DFT results

compound, case, theory, remark, result
O vacancy with added NH near the interface of SiO2 on relaxed Si0.25Ge0.75(001), 0.0 Å into the a-SiO2 from interface 1, HISS, one site in one model; not checked against measurements, "ΔE of passivation with N2 and H2 molecular references at E_F = E_midgap(Si0.25Ge0.75), negative = exothermic -1.95 eV; passivation reaction energy (negative if exothermic) from NH3, releasing H2 (Fermi level at mid-gap of Si0.25Ge0.75) -0.73 eV"
As vacancy with added NH near the interface of Al2O3 on cation-terminated In0.5Ga0.5As(001), "2.0 Å into the In0.5Ga0.5As from interface 1, its upper cation-terminated (001) face against Al2O3", HISS, one site in one model; includes a wider rearrangement of the stack; not checked against measurements, "ΔE of passivation with N2 and H2 molecular references at E_F = E_midgap(In0.5Ga0.5As), negative = exothermic -1.40 eV; passivation reaction energy (negative if exothermic) from NH3, releasing H2 (Fermi level at mid-gap of In0.5Ga0.5As) -0.17 eV"